DFT results

[r2SCAN+rVV10] orthorhombic CoTe3 (space group Pnnm, #58), (103) surface plane, spin polarisation off: WF = 4.90 eV
[GGA-PBEsol] tetragonal ZnNiLuGe2 (space group I-4m2, #119), (116) surface plane, spin polarisation off: WF = 4.14 eV
[r2SCAN meta-GGA] cubic RhVTa2 (space group Fm-3m, #225), (211) surface plane: WF = 4.00 eV
[GGA-PBEsol] tetragonal AuAgK4 (space group I422, #97), (332) surface plane: WF = 2.21 eV
[r2SCAN+rVV10] hexagonal Re2C (space group P63/mmc, #194), (20-21) surface plane: WF = 4.90 eV
[r2SCAN meta-GGA] hexagonal V3Ta2Si (space group P63/mmc, #194), (21-30) surface plane: WF = 3.94 eV
[r2SCAN+rVV10] U2Mo (space group P6/mmm), (10-12) surface: WF = 3.88 eV
[r2SCAN+rVV10] monoclinic Ta4As3 (space group C2/m, #12), (301) surface plane: WF = 4.15 eV
[r2SCAN meta-GGA] hexagonal BeScSi (space group P63/mmc, #194), (10-11) surface plane: WF = 3.61 eV
[r2SCAN meta-GGA] L21 SnFeCo2, (311) surface plane: WF = 4.20 eV
[r2SCAN+rVV10] Pb4Bi3 (space group P63/m), (21-30) surface: WF = 3.92 eV
[r2SCAN meta-GGA] cubic CuGe2 (space group Fm-3m, #225), (210) surface plane: WF = 4.44 eV
[r2SCAN meta-GGA] cubic CuRhDy2 (space group Fm-3m, #225), (331) surface plane: WF = 3.17 eV
[r2SCAN+rVV10] cubic SbTe (space group Fm-3m, #225), (211) surface plane: WF = 4.42 eV
[r2SCAN+rVV10] trigonal Sc2NaS3 (space group P-3m1, #164), (01-13) surface plane: WF = 2.76 eV
[r2SCAN meta-GGA] TaPd2Pt (space group I4/mmm), (112) surface: WF = 4.96 eV
[r2SCAN+rVV10] orthorhombic ScTe3 (space group Cmcm, #63), (010) surface plane: WF = 4.80 eV
[r2SCAN meta-GGA] orthorhombic Pt3Ta (space group Pmmn, #59), (101) surface plane: WF = 5.26 eV
[r2SCAN+rVV10] tetragonal SnLaS (space group P4/nmm, #129), (111) surface plane: WF = 3.28 eV
[r2SCAN meta-GGA] rhombohedral InIr3Ca2 (space group R-3m, #166), (10-17) surface plane: WF = 3.46 eV
[r2SCAN meta-GGA] W7N (space group I4/m), (310) surface: WF = 4.76 eV
[r2SCAN meta-GGA] orthorhombic RhSrO3 (space group Pnma, #62), (100) surface plane: WF = 5.17 eV
[r2SCAN meta-GGA] WMo2Tc3Al (space group P4/nmm), (107) surface: WF = 4.73 eV
[r2SCAN meta-GGA] rhombohedral Re3C (space group R-3c, #167), (0001) surface plane: WF = 5.29 eV